DFT results

| formula | case | theory | Cu Bader charge (ground state) [e] | q_Bader(Cu) with the core hole (hole charge included) [e] |
|---|---|---|---|---|
| bare (111)-oriented copper surface | surface Cu atom (bonded to 9 Cu, and to Ga of the adsorbate; 0.1 Å below the adsorbate-free surface's top heavy atom) beside intact adsorbed GaF3, surface coverage 1.14 nm⁻² | r2SCAN on r2SCAN+rVV10 geometries | -0.21 | 0.29 |